First-principles data

cadmium metastannate [Pnma] was studied in r2SCAN, where its magnetization M equals 0.0 μ_B/atom. Within HSEsol, rock-salt RbBr [Fm-3m] is found to have a magnetization M of 0.0 μ_B/atom. Ca1 F5 Tl1 [P4/mmm] was studied in r2SCAN, where its magnetization M equals 0.0 μ_B/atom. Within r2SCAN+rVV10, Rb2 S2 Se1 Si1 [C2/m] is found to have a magnetization M of 0.0 μ_B/atom. Within r2SCAN+U, Li2 Mn3 O7 [C2/m] is found to have a magnetization M of 0.0 μ_B/atom. lithium zinc vanadate [I2₁2₁2₁] was studied in r2SCAN, where its magnetization M equals 0.0 μ_B/atom. Within r2SCAN, H4 Mg1 Rb2 [Pnma] is found to have a magnetization M of 0.0 μ_B/atom. Within r2SCAN, Li2CoCrS4 [C2/m] is found to have a magnetization M of 0.0 μ_B/atom. Pd2 Sb1 Y1 [Fm3̄m] was studied in r2SCAN, where its magnetization M equals 0.0 μ_B/atom. Within r2SCAN, C1 Cl1 Gd2 [R3̄m] is found to have a magnetization M of 3.7 μ_B/atom. Within r2SCAN, Rb2NaPbF6 [Fm-3m] is found to have a magnetization M of 0.0 μ_B/atom. Within r2SCAN, SbBO4 [I-4] is found to have a magnetization M of 0.0 μ_B/atom. La2Co2GeSi [P4mm] was studied in r2SCAN, where its magnetization M equals 0.0 μ_B/atom. Within r2SCAN+rVV10, barium disulfide [C2/c] is found to have a magnetization M of 0.0 μ_B/atom. Cl1 Fe1 O2 Sr1 [Pnna] was studied in r2SCAN, where its magnetization M equals 0.0 μ_B/atom. Au2 Pd4 Rh1 Y1 [P4/mmm] was studied in PBE, where its magnetization M equals 0.0 μ_B/atom. Within r2SCAN, Rb2CuMgF6 [Pmmm] is found to have a magnetization M of 0.1 μ_B/atom. Br2 In2 Sn1 Te1 [Cmmm] was studied in r2SCAN+rVV10, where its magnetization M equals 0.0 μ_B/atom. ZrNBr [R-3m] was studied in r2SCAN, where its magnetization M equals 0.0 μ_B/atom. Cl4 Fe1 Tl1 [Cm] was studied in r2SCAN+U+rVV10, where its magnetization M equals 0.0 μ_B/atom. In the lab, Th2Co17 (R-3m) shows a saturation moment per atom of 1.27 μB (Th2Zn17 type, 0 K). Within r2SCAN, Th2Zn17-type Th₂Co₁₇ is found to have a magnetization M of 1.4 μ_B/atom. Fe1 Ni5 [C2/m] was studied in r2SCAN, where its magnetization M equals 1.1 μ_B/atom. Pd9Cu7 [Pm-3m] was studied in r2SCAN, where its magnetization M equals 0.0 μ_B/atom. K1 Mn2 S4 Sc1 [P3̄m1] was studied in r2SCAN, where its magnetization M equals 0.0 μ_B/atom. LiCu3TiSe4 [P-43m] was studied in PBE, where its magnetization M equals 0.0 μ_B/atom. Within PBE, VCr6Al [P4/mmm] is found to have a magnetization M of 0.3 μ_B/atom. CdCl2-type NiI2 [R-3m] was studied in r2SCAN+rVV10, where its magnetization M equals 0.0 μ_B/atom. Within r2SCAN, Br2 Cu2 La3 [P3̄m1] is found to have a magnetization M of 0.0 μ_B/atom. Within r2SCAN, Au2 O6 Pd3 Rb8 [Pmmm] is found to have a magnetization M of 0.0 μ_B/atom. Na8 O5 Rb2 [I4/mmm] was studied in PBE, where its magnetization M equals 0.0 μ_B/atom. Within r2SCAN, LuPtAs [P63/mmc] is found to have a magnetization M of 0.0 μ_B/atom. Within r2SCAN, La1 Mn1 Ni1 O6 Y1 [P2₁] (remark: the magnetic order is undecided) is found to have a magnetization M of 0.5 μ_B/atom.